First-principles data

## AlGa2Ta (#139)
PBEsol results
resistivity ρ at 300 K: 30.2 micro-ohm cm

## CaCuZn (#129)
PBEsol results
resistivity ρ at 300 K: 13.2 micro-ohm cm

## hexagonal AlPdY
PBEsol results
resistivity ρ at 300 K: 38.6 micro-ohm cm

## AuCa2NPt (#123)
PBEsol results
remark: doubtful
resistivity ρ at 300 K: 12.3 micro-ohm cm

## CHfNTi (#10)
PBEsol results
resistivity ρ at 300 K: 16.7 micro-ohm cm

## AuSb (#225)
PBEsol results
remark: doubtful: two programs disagree under PBEsol
resistivity ρ at 300 K: 10.0 micro-ohm cm

## AuCaCuLa (#156)
PBEsol results
resistivity ρ at 300 K: 53.2 micro-ohm cm

## W2Al (P-3m1)
PBEsol results
resistivity ρ at 300 K: 15.9 micro-ohm cm